1. Ni2ZnSi(331) [Fm-3m, cubic], spin-unpolarized: DFT (r2SCAN) work function 4.62 eV
2. BaAg2GeS4 [I-42m, tetragonal]: DFT (r2SCAN) formation energy -0.93 eV per atom
3. corundum-type Mg4Ta2O9: hybrid DFT (HSE06) calculated least direct gap 5.97 eV
4. Hf9Si8N16 [P-31m], (0001) surface: DFT (r2SCAN) (remark: on the second side of (0001), O next to Si, H to N) energy of H2O's fragments side by side in r2SCAN -0.87 eV
5. NaCa12Sn4SbTe18 [P4mm, tetragonal]: hybrid DFT (HSE06) calculated band gap 0.86 eV
6. molybdenum trisulphide (MoS3) [P21/m, monoclinic], (101) slab: r2SCAN+rVV10 surface energy 0.26 J/m²
7. LiMgZnInO4 [I-4m2, tetragonal]: DFT (r2SCAN) density 5.70 g/cm³, energy above competing phases 44 meV/atom, cohesive energy 4.39 eV/atom
8. Ta4V12Ge3C12As3 [Pmm2, orthorhombic]: DFT (r2SCAN) (remark: the magnetic order is undecided) largest atomic moment 0.66 μB, magnetisation 0.00 T, size of the spin polarisation at Fermi level 0.00 %